| Compound | System | Method | Remark | ²⁹Si A-tensor principal component of least magnitude [MHz] | Intermediate-magnitude principal value of the ²⁹Si hyperfine tensor [MHz] | ²⁹Si A-tensor eigenvalue of greatest magnitude [MHz] |
|---|---|---|---|---|---|---|
| 4H-SiC | complex of a titanium-for-silicon substitution and a gallium-for-silicon substitution, 4H polytype, charge 0, spin 1/2, on the hexagonal site of Si and the quasi-cubic site of Si, about Cs symmetry, nucleus: Si with 4 C at 1.86 to 1.89 Å, 1.86 Å from the atom with the most spin, mean of 2 alike | HSE06 hybrid DFT | probably depends on the cell's size; the isotropic part lacks core polarization | 11.3 | 11.6 | 12.0 |